First-principles data

The Hf self-interstitial (Hf_i) in monoclinic hafnium dioxide (overall spin moment 0 μB when the defect charge is +2, 1 μB when it is +1) was studied in DD-r²SCAN (remark: a lower electronic state was found; such values missed their lab check), where its emission width at 0 K (electron capture at charge +2) equals 0.45 eV.
Within DD-r²SCAN, a vacancy of Hf in HfSiO4 (space group I41/amd) (net spin 1 μB at charge -3 and 0 μB at charge -4) (remark: one charge is never the lowest (negative U); such values missed their lab check) is found to have an emission width at 0 K (electron capture at charge -3) of 0.66 eV.